Calculated properties

We ran optB88-vdW//rev-vdW-DF2 on the reaction Rh(C2H4)2(acac)* → Rh(CH3C(O)CHC(CH2)O)(C2H4)2* + H* on Rh(211) (acac: acetylacetonate) (remark: the same calculation in rev-vdW-DF2 missed its lab check) and found that its activation energy (Ea) relative to the adsorbed reactant state is 0.42 eV and its apparent activation barrier, referenced to the gas-phase reactant is -2.34 eV.